We ran HSE06 on r2SCAN geometries on an O atom (bonded to 1 In, 1 Ga and 1 Zn; 3.41 Å from the defect) at an O vacancy (charge 0; the missing O was bonded to 1 In, 1 Ga and 1 Zn; nearest metals Zn at 1.7 Å, Ga at 1.7 Å, In at 2.5 Å, Ga at 2.6 Å and In at 2.9 Å) in am-InGaZnO₄ (remark: such values missed their lab check; a learned potential made the glass; includes a lasting rearrangement of the glass) and found that its electric quadrupole coupling constant C_Q of the O-17 nucleus is -2.79 MHz.